Computed values

ScTaPd2Sn2 (I-42d); DFT-HSE06; theoretical VBM–CBM gap: 0.8 eV